Simulation summary

Formula & Space group & System & Functional & Remark & Result \\
\hline
AgAlS2 & R-3m & +2% biaxial strain in the (0001) plane, other dimensions held & rev-vdW-DF2 & - & strain-induced change in total energy 6.607 meV/atom; average in-plane stress (σ$_{xx}$ + σ$_{yy}$)/2 (tensile > 0) 2.694 GPa \\
triclinic LiC$_2$HO$_2$ & P-1, triclinic & uniaxial [100] strain of +1.5% & HSE & doubtful: the step to a band edge, which was taken from another method's bands, may not hold here & computed bandgap 4.60 eV \\
trigonal Ag$_2$IrMg$_6$ & P-3m1, trigonal & lattice parameters set to Mg$_6$IrRh$_2$ values & GGA-PBEsol & - & phonon-induced electrical resistivity parallel to the basal plane at room temperature 6.142 μΩ·cm; phonon resistivity ρ$_{ph}$ parallel to c at room temperature 7.825 μΩ·cm; e-ph coupling constant 0.227; conduction-electron mean free path at room temperature 18.62 nm \\
monoclinic AuCs$_2$CuSe$_2$ & C2/m, monoclinic & - & r²SCAN+D3(BJ)-ATM & - & lowest zone-center optical phonon frequency (negative if imaginary) 23.30 1/cm; relative permittivity ε$_r$ (electronic contribution, averaged over directions) 4.342; directionally averaged long-wavelength refractive index 2.084 \\